First-principles data

| Formula | Space group | System | Method | Remark | Result |
|---|---|---|---|---|---|
| α-quartz GeO2 | P3121 | Hf on Ge's site next to Si on Ge's site, charge +1, spin 1/2, about C1 symmetry, nucleus: Hf with 4 O at 1.90 to 2.10 Å, part of the defect, 2.1 Å from the atom with the most spin | DFT-HSE06 | HSE06, which gave the structure, may spread the hole too far | net spin on the atom (in its Voronoi cell) -0.017 electrons; net s spin on the atom (in its PAW sphere) -0.001 electrons; net d spin on the atom (in its PAW sphere) -0.018 electrons |
| 3C-gallium monophosphide | - | Si–N complex (SiGa–NP), charge 0, spin 1/2, about Cs symmetry, nucleus: Ga with 1 N at 2.14 Å and 3 P at 2.39 to 2.40 Å, 3.32 Å from the atom with the most spin, mean of 2 alike | DD-PBE0 on HSE06 geometries | probably depends on the cell's size | net spin on the atom (in its Voronoi cell) 0.078 electrons |